Simulation summary

DFT (r2SCAN) run on BaPtSi (No. 198), same cell size and shape as BaRhSi finished: DOS within ~0.4 eV of EF = 0.271 states/eV per atom
vdW-DF-cx run on Sc3IrRhPb (No. 139), I4/mmm ordered phase, 100% dissimilar pairs finished: DOS within ~0.4 eV of EF = 0.580 states/eV per atom